Simulation summary

We ran RPBE//rev-vdW-DF2 on the reaction Ru(cymene)(chd)* → Ru(chd)* + cymene* on Ru(10-15) precovered with 5.9 CO per nm² (1.69 nm² cell, chd: 1,3-cyclohexadiene, cymene: p-cymene) (remark: the barrier may be too high, as the path starts above the reactants' lowest state; the clean surface was searched harder than the layer; only an estimate, as no saddle converged) and found that its transition-state destabilisation relative to the clean surface, both energies referenced to the gas (positive = less stable) is 4.08 eV. We ran r2SCAN+rVV10//rev-vdW-DF2 on the reaction Rh(acac)(cod)* → Rh(acac)* + cod* on Rh(111) precovered with 5.7 CO per nm² (1.57 nm² cell, acac: acetylacetonate, cod: 1,5-cyclooctadiene) (remark: the same calculation in rev-vdW-DF2 missed its lab check on clean surfaces' barriers; the clean surface's value is doubtful; only an estimate, as no saddle converged; the slab's lower magnetic state isn't used; it binds differently on the clean surface) and found that its transition-state destabilisation relative to the clean surface, both energies referenced to the gas (positive = less stable) is 0.76 eV.